{"compound": "yttrium scandium bismuth sulfide (Y2ScBiS6)", "space_group": "C2/m, no. 12", "method": "GGA-PBEsol", "conduction-band effective mass [m_0]": 0.34}
{"compound": "scandium indium aluminum nitride (ScInAlN3)", "space_group": "P3m1, no. 156", "system": "uniaxially strained by +2.4% along [0001]", "method": "GGA-PBEsol", "conduction-band effective mass [m_0]": 0.25}
{"compound": "SnCdSeTe", "space_group": "P63mc", "method": "r²SCAN+rVV10", "conduction-band effective mass [m_0]": 0.13}
{"compound": "CaSn2Te3", "space_group": "P-3m1", "system": "+2% biaxial strain in the (0001) plane", "method": "BEEF-vdW", "conduction-band effective mass [m_0]": 0.18}